DD-PBE0 predicts that monoclinic C₂F₄ (perfluoroethylene) (P2₁/c) (pressure: 6 GPa) has a computed smallest direct gap of 9.669 eV.
hybrid DFT (HSE06) predicts that Hg3Mg3SSe5 (P3m1) has a computed smallest direct gap of 0.840 eV.
hybrid DFT (HSE06) predicts that orthorhombic SnBrI (Pnma) ((001) biaxial strain, ε∥ = +1.5%, ε⊥ = 0) has a computed smallest direct gap of 3.074 eV.
DFT-PBEsol gives SrMg3PbN4 (Cm) (+3% uniaxial strain along [001], other dimensions held) a computed smallest direct gap of 0.302 eV.